formula  system  method  remark  Vineyard prefactor for hopping across [11-1] [THz]  magnitude of the imaginary frequency at the saddle point, across [11-1] [THz]
molybdenum adatom on the silicon-terminated (112) face of MoSi2 in the C11b structure  top atoms rearranged into the most stable geometry found in the bulk-terminated surface cell  r2SCAN meta-GGA  not checked against measurements; a lower path may exist; may depend on the cell's size; uses lower magnetic states in which it wasn't relaxed; this form of the face wouldn't be stable in equilibrium  61  3.0